[GGA-PBEsol] Cd5ZnHg6Se4Te8 (Fmm2, No. 42), [100], [010] shear strain component = +2.4%: elastic strain energy = 0.460 meV per atom, shear stress component = 0.203 GPa
[GGA-PBEsol] Ga2Nb5TiC2 (Amm2, No. 38): Debye temperature from elastic constants = 493.1 K
[LDA] Ga2ZnY3 (I4/mmm, No. 139), I4/mmm ordered phase, 56% dissimilar pairs (remark: doubtful: it includes the strain energy of another functional's geometry): configurational energy (P4/mmm ordering taken as zero) = -6.670 meV per atom
[GGA-PBEsol] Co4V3TiSi4 (Pm, No. 6): formation energy = -0.72 eV atom⁻¹
[r2SCAN+rVV10] Mn2CrI6 (C2/m, No. 12), +0.5% (001) biaxial strain: magnetic moment per atom = 1.56 μB/atom
[r²SCAN] Al4Mn (I4/m, No. 87) (remark: doubtful): mean atomic volume = 14.7 Å³ per atom
[MACE-MPA-0 (machine-learned potential)] TaCoNi (Cmcm) (remark: without LO-TO splitting): highest optical phonon frequency at Γ = 291 1/cm
[PET-OMAD-S (machine-learned potential)] triclinic V2Mg2O7, +3% (001) biaxial strain: elastic strain energy = 9.646 meV per atom, average in-plane stress (tensile positive) = 3.740 GPa
[GGA-PBEsol] Fe2Pd2Ni3 (C2/m), +0.8% biaxial strain in the (001) plane: longest center-to-vertex distance in the Fe coordination polyhedron = 2.684 Å, (001) out-of-plane strain = -0.832 %
[r²SCAN] Y5Ti3N8 (R-3m), +1.6% uniaxial strain along [1-100]: mean atomic volume = 12.6 Å³ per atom
[PET-OMAD-S (machine-learned potential)] GaNbZr (I4/mmm, No. 139), under uniaxial strain of +1% in the [110] direction: elastic strain energy = 1.184 meV per atom, uniaxial stress σ (positive in tension) = 1.996 GPa
[MACE-MPA-0 (machine-learned potential)] MgYRh2Sn2 (P-3m1): bulk modulus B = 93 GPa
[AM05] cubic perovskite NbKO3: median energy of optical transitions = 4.584 eV
[GGA-PBEsol] Ni2PdLa3 (P4/mmm, No. 123): c33 = 112.6 GPa, c44 = 10.21 GPa, polycrystalline Poisson's ratio ν (Hill average) = 0.403, vL (polycrystal) = 3.405 km/s, transverse sound velocity vt of the polycrystalline aggregate = 1.373 km/s, Debye temperature from elastic constants = 165.6 K
[GGA-PBEsol] ordered In0.5Ga0.5As (Cmmm, No. 65): mean atomic volume = 20.1 Å³ per atom
[r²SCAN] In3Nb2Sc (Cmmm, No. 65): DOS within ~0.2 eV of EF = 0.489 states/eV per atom
[HSE06] Al2WTi2 (C2/m, No. 12), +1.2% (001) biaxial strain: mean atomic volume = 16.2 Å³ per atom
[GGA-PBEsol] Ac2SeTeF2 (P-3m1, No. 164): static dielectric constant κ = 16.6
[GGA-PBEsol] Ca5Pb4Al (P4/mmm): computed band gap = 0.00 eV
[OFR2] V2NbGe6 (C222, No. 21), -2.25% (010) biaxial strain: DOS within ~0.2 eV of EF = 0.507 states/eV per atom
[r2SCAN+D4] La5BaS8 (I-4, No. 82): DOS within ~0.4 eV of EF = 0.604 states/eV per atom
[GW (G0W0 from r2SCAN)] coesite (SiO2), +1.6% (010) biaxial strain: computed band gap = 8.82 eV; vs observed: unstrained SiO2 (amorphous): band gap = 8.9 eV (approximate)
[PET-OMat-S (machine-learned potential)] ScGaIn2N4 (Amm2, No. 38): mean atomic volume = 14.6 Å³ per atom
[vdW-DF3-opt1] C4H10F4PbS2 (P21/c) (remark: doubtful: it includes the strain energy of another functional's geometry): formation energy = -0.63 eV atom⁻¹
[GGA-PBEsol] Y4As3Bi (Cmmm, No. 65), lattice fixed to that of Y4Sb3Bi: computed band gap = 0.00 eV
[LDA] hexagonal MoP, [11-20], [0001] shear strain component = +3.6%: DOS within ~0.2 eV of EF = 0.378 states/eV per atom, avg. Fermi velocity vF = 6.344 10⁵ m/s, elastic strain energy = 10.65 meV per atom, shear stress component = 6.781 GPa
[HSE06+D3(BJ)] H5PCl2 (Imm2, No. 44): lowest ω_opt(Γ) (< 0 if imaginary) = 26.73 1/cm
[rVV10] C7H5BrO2 (P21, No. 4) (remark: doubtful): harmonic mean of the directional hole effective masses = 2.350 m₀
[LDA] Ni4ZrHfSi4 (Cmmm, No. 65) (remark: doubtful: it includes the strain energy of another functional's geometry): formation energy = -0.87 eV atom⁻¹
[HSE06] MgPt2Ga (Fm-3m) (remark: doubtful: the cell is unstable against strain in DFT): c11 = 95.57 GPa, c12 = 194.4 GPa, c44 = 74.14 GPa
[r²SCAN] PdCr3 (Pm-3n, No. 223): ρ = 8.886 g/cm3, ⟨dNN⟩ = 2.374 Å, lattice parameter a = 4.612 Å, Cr-site bond length averaged over the 14 nearest neighbours = 2.680 Å
[PET-OMat-S (machine-learned potential)] HgCd2S2Te (Cm, No. 8) (remark: without LO-TO splitting): highest optical phonon frequency at Γ = 261 1/cm